DFT results

Crystal & Space group & System & Functional & Phonon-limited resistivity at 77 K from the Ziman formula (r2SCAN, including any spin-orbit correction) [uOhm cm] \\
\hline
PtIr & R-3m, rhombohedral & - & the Boltzmann equation for a metal (r2SCAN, scaled by Ziman's formula, with PBEsol's spin-orbit correction) & 2.23 \\
Cu$_{7}$Pt & Fm-3m, cubic & spin-orbit: if heavy & the Boltzmann equation for a metal (r2SCAN, scaled by Ziman's formula, with PBEsol's spin-orbit correction) & 0.56 \\